Simulation summary

We ran DFT (r2SCAN) on La3Zn3Ga2 (Cmcm) and found that its σ_abs/V for a small spherical nanoparticle in water at λ = 400–700 nm is 15 μm²/μm³ and its σ_abs/V for a small spherical nanoparticle in water at λ = 700–1350 nm is 4.7 μm²/μm³.
We ran DFT (r2SCAN) on LaTaIr₂Al (I4̄m2) and found that its σ_abs/V for a small spherical nanoparticle in water at λ = 400–700 nm is 14 μm²/μm³ and its σ_abs/V for a small spherical nanoparticle in water at λ = 700–1350 nm is 6.1 μm²/μm³.
We ran DFT (r2SCAN) on LaNi₂Al₂ (Fddd) and found that its σ_abs/V for a small spherical nanoparticle in water at λ = 400–700 nm is 21 μm²/μm³ and its σ_abs/V for a small spherical nanoparticle in water at λ = 700–1350 nm is 6.7 μm²/μm³.
When Ba₂Rh₃PtSn₄ (P4̄m2) is calculated with DFT (r2SCAN), the σ_abs/V for a small spherical nanoparticle in water at λ = 400–700 nm is 29 μm²/μm³ and the σ_abs/V for a small spherical nanoparticle in water at λ = 700–1350 nm is 6.7 μm²/μm³.